Task: estimate the SevenNet-l3i5 (machine-learned potential) result for a neutral native C interstitial in ScTi2InC (P4/mmm, #123) (30-atom cell, chemical potentials of the pure elements).
Answer: formation energy -0.5 eV

Q: What does GGA-PBEsol give for the (100) surface of Pt8Ni (I4/mmm, #139) (12.3 Å thick film)?
A: The surface energy is 2.4 J/m2.

Q: What does GGA-PBEsol give for the (110) surface of FeRh2Al3 (P4/mmm) (8.3 Å film)?
A: The calculated band gap is 0.0 eV.

Task: estimate the r2SCAN meta-GGA result for a substitutional Au impurity at the Y site (site 4 of 4) in Ba3Y4O9 (R3, #146) (25% Au doping).
Answer: net spin moment of the cell 2 μB and largest spin moment on one atom 0.878 μB

Q: What does optB88-vdW give for a substitutional Ga impurity at the Si site in SrAg2SiTe4 (I222, #23) (substituted fraction x = 1/4) (remark: doubtful: it includes the strain energy of another functional's geometry)?
A: The substitution energy is -0.8 eV.

Q: What does HSE06 hybrid DFT give for the (11-20) surface of RbPbTlBr6 (P312) (3.8 Å film)?
A: The calculated smallest direct gap is 3.146 eV.

Task: estimate the SevenNet-l3i5 (machine-learned potential) result for NaCu3ZrTe2S2 (Cmm2, #35).
Answer: elastic Debye temperature 209.3 K

Q: What does r2SCAN meta-GGA give for MgAs2 (Pna21, #33)?
A: The elastic Debye temperature is 261.4 K.

Task: estimate the DFT-LDA result for a neutral missing Sn atom in Ag7Sn (Fm-3m, #225) (32-atom simulation cell, Sn-rich chemical potentials) (remark: doubtful: it includes the strain energy of another functional's geometry).
Answer: formation energy 2.0 eV

Q: What does r2SCAN meta-GGA give for SrCa3Ge2O8 (Amm2, #38) (remark: doubtful)?
A: The hole mass (harmonic mean over directions) is 1.317 m_e.

Q: What does HSE06 hybrid DFT give for a (001) film of ScZr2Fe (about 8 Å thick (on the ordered crystal's own axes))?
A: The calculated band gap is 0.0 eV.

Q: What does r2SCAN meta-GGA give for a substitutional Fe impurity at the Nb site in a sheet of niobium ditelluride (substituted fraction x = 1/12) (remark: doubtful: the cells may be in different spin or electronic states, so their differences needn't come from the stated change)?
A: The substitution energy is 0.8 eV.